DFT results

formula  space group  method  elastic tensor component C$_{44}$ [GPa]  ν$_{H}$  longitudinal wave speed c$_{L}$ in a polycrystal [km s⁻¹]  S-wave velocity of the polycrystalline material [km s⁻¹]  Θ$_{D}$ (elastic) [K]
Pb$_{3}$ZnSe$_{4}$  R$\bar{3}$m  PET-OMAD-S (machine-learned potential)  28.47  0.379  2.964  1.307  149.1